DFT results

PBEsol run on c-Si, Mn interstitial, at the global minimum of its migration energy profile (remark: the same calculation in r2SCAN missed its lab check) finished: min eig(P_ij), elastic dipole tensor, q = +1, E_F − E_VBM = 0 (positive for expansion) = 1.5 eV, intermediate principal component of the defect elastic dipole in charge state +1, Fermi energy at the valence-band maximum, positive for a defect that expands the host = 1.5 eV, largest principal value of the elastic dipole tensor in charge state +1 with the Fermi level at the VBM (positive for lattice expansion) = 2.1 eV
RPBE run on MnP-type NiSi (space group Pnma), Mn on Ni's site next to a vacancy of Ni, in the lowest form on its migration path (remark: a rival form or path lies close; not checked against measurements) finished: lowest principal elastic dipole moment (positive sign: defect expands the lattice) = -7.3 eV, median of the three elastic dipole tensor eigenvalues (positive when the crystal tends to expand) = -4.0 eV, largest eigenvalue of the defect force-dipole tensor (positive when the defect expands the lattice) = -1.1 eV
r²SCAN run on wurtzite GaN (space group P63mc), Mg on Ga's site next to interstitial F, in its lowest form at each charge (remark: not checked against measurements) finished: min eig(P_ij), elastic dipole tensor, q = -1, E_F − E_VBM = 0 (positive for expansion) = 11.6 eV, intermediate principal component of the defect elastic dipole in charge state -1, Fermi energy at the valence-band maximum, positive for a defect that expands the host = 14.1 eV, largest principal value of the elastic dipole tensor in charge state -1 with the Fermi level at the VBM (positive for lattice expansion) = 19.0 eV
r²SCAN run on monoclinic HfO2, As dopant on an O site, most favourable atomic arrangement for each defect charge (remark: not checked against measurements) finished: min eig(P_ij), elastic dipole tensor, q = -1, E_F − E_VBM = 0 (positive for expansion) = -0.5 eV, intermediate principal component of the defect elastic dipole in charge state -1, Fermi energy at the valence-band maximum, positive for a defect that expands the host = 13.8 eV, largest principal value of the elastic dipole tensor in charge state -1 with the Fermi level at the VBM (positive for lattice expansion) = 29.7 eV
PBEsol run on corundum (Al2O3), Ni interstitial, at the global minimum of its migration energy profile (remark: not checked against measurements) finished: algebraically smallest eigenvalue of P_ij, the elastic dipole tensor, in the 0 charge state (positive if the crystal expands) = 15.6 eV, P_2 (q = 0), elastic dipole tensor eigenvalue with P_1 ≤ P_2 ≤ P_3 (positive for expansion) = 17.3 eV, largest principal value of the elastic dipole tensor in charge state 0 (positive for lattice expansion) = 22.9 eV
r²SCAN run on monoclinic ZrO2 (space group P21/c), Au on Zr's site, in its lowest form at each charge (remark: the supercell may bias an open shell's anisotropy; not checked against measurements) finished: min eig(P_ij), elastic dipole tensor, q = +2, E_F − E_VBM = 0 (positive for expansion) = -8.2 eV, intermediate principal component of the defect elastic dipole in charge state +2, Fermi energy at the valence-band maximum, positive for a defect that expands the host = 2.9 eV, largest principal value of the elastic dipole tensor in charge state +2 with the Fermi level at the VBM (positive for lattice expansion) = 4.7 eV
HSEsol run on rutile GeO2, As dopant on a Ge site next to a Ge-site vacancy, most favourable atomic arrangement for each defect charge (remark: the supercell may bias an open shell's anisotropy; not checked against measurements) finished: min eig(P_ij), elastic dipole tensor, q = -2, E_F − E_VBM = 0 (positive for expansion) = -0.2 eV, intermediate principal component of the defect elastic dipole in charge state -2, Fermi energy at the valence-band maximum, positive for a defect that expands the host = 8.0 eV, largest principal value of the elastic dipole tensor in charge state -2 with the Fermi level at the VBM (positive for lattice expansion) = 9.1 eV
r²SCAN run on α-MoSi2 (space group I4/mmm), Ir on Mo's site (remark: not checked against measurements) finished: lowest principal elastic dipole moment (positive sign: defect expands the lattice) = -5.9 eV, median of the three elastic dipole tensor eigenvalues (positive when the crystal tends to expand) = 1.1 eV, largest eigenvalue of the defect force-dipole tensor (positive when the defect expands the lattice) = 1.1 eV